* chalcopyrite AgAlTe2, uniaxial strain ∥ [100]: +1.5%: LDA strain energy Es 0.715 meV/atom, uniaxial stress σ (positive in tension) 0.532 GPa
* Sn4GeSi3 (Pmm2), +2.4% biaxial strain in the (010) plane: GFN1-xTB (tight binding) strain energy Es 9.123 meV/atom, average in-plane stress (tensile positive) 2.168 GPa